We ran DFT-PBE on a (11-20)-oriented ordered ZnSe0.4Te0.6 surface (R3m) (6.4 Å thick film) and found that its ionization potential is 5.4 eV. When substitutional Al on the Sn site (next to 1 Si and 3 Sn) in ordered Sn0.4Si0.6 (C2/m) (1-in-12 replacement) is calculated with DFT-PBEsol, the near-Fermi-level density of states (DOS, window half-width ≈ 0.4 eV) is 0.127 states/eV per atom. When the (010) surface of ZrTiO4 (P21212) (5.1 Å film) is calculated with DFT-PBEsol, the conduction band minimum below the vacuum level is 3.7 eV. When a (10-10)-oriented wurtzite gallium(III) phosphide surface (P6_3mc) (13.3 Å thick film) is calculated with HSE06@PBE, the conduction band minimum below the vacuum level is 3.6 eV. In experiments on GaP (zincblende, F-43m), the electron affinity is 3.65 eV (300 K).